pyrochlore yttrium hafnate in Fd-3m, No. 227, +2% uniaxial strain along [001] by r²SCAN -> strain energy per atom 4.442 meV/atom, longitudinal stress in uniaxial tension (+) or compression (−) 5.648 GPa
rutile molybdenum dioxide, +1.2% uniaxial strain along [001] by CHGNet 0.3.0 (machine-learned potential) -> strain energy per atom 1.010 meV/atom, longitudinal stress in uniaxial tension (+) or compression (−) 2.107 GPa
WTi3C4 in R-3m, No. 166, -0.8% biaxial strain in the (10-10) plane by PET-OMAD-S (machine-learned potential) -> strain energy per atom 2.110 meV/atom, average in-plane normal stress (+ tensile, − compressive) -4.295 GPa
luzonite Ga3AlAs4 in P-43m, -1.2% biaxial strain in the (001) plane by PET-OMAD-S (machine-learned potential) -> strain energy per atom 2.027 meV/atom, average in-plane normal stress (+ tensile, − compressive) -1.212 GPa
HfSiC2 in P63mc, No. 186, +1% biaxial strain in the (10-10) plane by r²SCAN -> strain energy per atom 2.668 meV/atom, average in-plane normal stress (+ tensile, − compressive) 3.241 GPa
ordered Hf0.25Zr0.75O2 in I-42m, No. 121, +1.5% uniaxial strain along [110] by GGA-PBEsol -> strain energy per atom 1.682 meV/atom, longitudinal stress in uniaxial tension (+) or compression (−) 3.412 GPa
TiHfCN in P4/mmm, -1.6% uniaxial strain along [001] by PET-OMAD-S (machine-learned potential) -> strain energy per atom 5.130 meV/atom, longitudinal stress in uniaxial tension (+) or compression (−) -9.835 GPa
B2 rubidium chloride, +1% biaxial strain in the (110) plane by GGA-PBEsol -> strain energy per atom 0.541 meV/atom, average in-plane normal stress (+ tensile, − compressive) 0.357 GPa